According to rVV10, Cd₄SSeTe₂ (Pmm2, orthorhombic) (remark: doubtful: two programs disagree under rVV10) has a volume of 26.9 Å³/atom.